Simulation summary

We ran HISS on C on O's site near the interface of amorphous Al2O3 on bixbyite In2O3(001) (0.4 Å into the amorphous Al2O3 from interface 1) (remark: one site in one model; includes a wider rearrangement of the stack; the same calculation in HSE06 missed its lab check) and found that its transition level above valence band of bixbyite In2O3 (+4/-2) is 3.45 eV.